Computed values

Within TM, a Ti substitutional on Zr in Mg3Zr2 in R-3m, no. 166 (1 out of 14) (remark: doubtful: it includes the strain energy of another functional's geometry) is found to have a substitutional energy of 0.1 eV.
A Mg substitutional on S (site 1 of 3) in Cu2C3S3 in P-1, no. 2 (1 out of 12) was studied in N12 (remark: doubtful: it includes the strain energy of another functional's geometry), where its substitutional energy equals 1.0 eV.
A Cd substitutional on In (site 1 of 2) in InBP2 in P3m1, no. 156 (1 out of 8) was studied in DFT (PBEsol), where its substitutional energy equals -0.2 eV.
Within HSE06 hybrid DFT, a Lu substitutional on Y in Mg3Y3CuSi2 in P-62m, no. 189 (1 out of 9) is found to have a substitutional energy of 0.2 eV.
Within HSE06 hybrid DFT, a Li substitutional on Sc in zircon-type ScVO4 in I4_1/amd, no. 141 (1 out of 6) (remark: doubtful: it includes the strain energy of another functional's geometry) is found to have a substitutional energy of 10.6 eV.
Within MACE-MPA-0 (machine-learned potential), a Ba substitutional on Sr in SrMg5 in P6/mmm, no. 191 (1 out of 12) is found to have a substitutional energy of -0.1 eV.
Within DFT (PBEsol), an Al substitutional on Cr in MgCoCrS4 in Imma, no. 74 (1 out of 4) is found to have a substitutional energy of -1.2 eV.
A P substitutional on Se (next to 1 Mn and 2 Pt) in a sheet of MnPt2Se6 (1 out of 18) was studied in PET-OMat-S (machine-learned potential), where its substitutional energy equals 0.9 eV.